Simulation summary

Task: estimate the r2SCAN+rVV10 result for one Pb atom on free-standing monolayer 1H-WS2 with two S vacancies, one in each face and as close as they can be (where it lands).
Answer: Pb Bader charge 0.60 e, Pb magnetic moment (Hirshfeld) 0.00 Bohr magnetons, net spin magnetization 0 Bohr magnetons and shortest Pb-W distance 3.04 Å

Task: estimate the r2SCAN+rVV10 result for Pb adatom on a free-standing 1H-WSe<sub>2</sub> monolayer with a V_Se2 column vacancy (top and bottom Se of the same column missing) (where it lands).
Answer: Pb Bader charge 0.50 e, Pb magnetic moment (Hirshfeld) 0.00 Bohr magnetons, net spin magnetization 0 Bohr magnetons and shortest Pb-W distance 2.95 Å

Task: estimate the r2SCAN+rVV10 result for one Pb atom on free-standing monolayer h-BN with a 21.8° tilt boundary of pentagons and heptagons, with B-B bonds (where it lands from below).
Answer: Pb Bader charge 0.12 e, Pb magnetic moment (Hirshfeld) 1.56 Bohr magnetons, net spin magnetization 2 Bohr magnetons, shortest Pb-N distance 2.70 Å and shortest Pb-B distance 2.98 Å

Q: What does r2SCAN give for Pb substituting for Ru at the I2 intrinsic stacking fault on (0001) in Ru (space group P6<sub>3</sub>/mmc, #194)?
A: The lead Bader net charge at the nearest site to the fault plane is 0.30 e, the shortest interatomic distance from Pb at the site adjacent to the fault plane (closest site) is 2.779 Å, the net atomic charge of Pb from Bader analysis, far from the fault is 0.33 e, the Pb nearest-neighbour distance far from the fault plane is 2.743 Å and the relaxation volume far from the fault is 8.3 Å^3.

Task: estimate the r2SCAN result for substitutional Pb solute on the Si site at a coherent (111) twin boundary in SiC (space group F-43m, #216) (a rotation twin, charge 0).
Answer: lead Bader net charge at the nearest site to the fault plane 1.16 e, shortest interatomic distance from Pb at the site adjacent to the fault plane (closest site) 2.152 Å, net atomic charge of Pb from Bader analysis, far from the fault 1.16 e, Pb nearest-neighbour distance far from the fault plane 2.15 Å and relaxation volume far from the fault 12.4 Å^3

Q: What does r2SCAN give for Pb on W's site at the top of the slip by 1/2[11-1] on (112) in W (space group Im-3m)?
A: The lead Bader net charge at the nearest site to the fault plane is -0.28 e, the shortest interatomic distance from Pb at the site adjacent to the fault plane (closest site) is 2.768 Å, the net atomic charge of Pb from Bader analysis, far from the fault is -0.26 e, the Pb nearest-neighbour distance far from the fault plane is 2.825 Å and the relaxation volume far from the fault is 5.7 Å^3.

Task: estimate the r2SCAN (VASP) result for substitutional Pb on the Ge site at the (111) extrinsic stacking fault in Ge (space group Fd-3m, #227) (charge 0).
Answer: lead Bader net charge at the nearest site to the fault plane 0.1 e, minimum Pb–Ge separation for the site nearest the fault plane 2.635 Å, off-site shift Δr(Pb) at the site closest to the fault 0.00 Å, net atomic charge of Pb from Bader analysis, far from the fault 0.1 e, shortest Pb–Ge bond length far from the fault 2.640 Å and Pb off-site displacement (far from the fault plane) 0.00 Å

Task: estimate the r2SCAN result for interstitial Pb in organosilicate glass (SiCOH) with a CH3/Si ratio of 2/3 (charge +1, mean over cells) (remark: the glass is a bond-switching model).
Answer: atoms-in-molecules charge of Pb in the pre-migration state 0.88 e, initial-state total magnetic moment for migration 1 Bohr magnetons, nearest-neighbour distance of Pb in the initial state of migration 2.64 Å and initial-state strain energy of the glass matrix for migration 0.47 eV

Task: estimate the r2SCAN result for substitutional Pb on the Mo site at the maximum of the generalized stacking fault energy (GSFE) curve for 1/2[1-11] slip on the (110) plane in Mo (space group Im-3m, #229).
Answer: lead Bader net charge at the nearest site to the fault plane -0.39 e, shortest interatomic distance from Pb at the site adjacent to the fault plane (closest site) 2.805 Å, net atomic charge of Pb from Bader analysis, far from the fault -0.39 e, Pb nearest-neighbour distance far from the fault plane 2.819 Å and relaxation volume far from the fault 6.3 Å^3

Q: What does r2SCAN+rVV10 give for one Pb atom on free-standing graphene with a hexavacancy (one ring removed) (where it lands)?
A: The Pb Bader charge is 0.93 e, the Pb magnetic moment (Hirshfeld) is 0.18 Bohr magnetons, the net spin magnetization is 4 Bohr magnetons and the shortest Pb-C distance is 2.34 Å.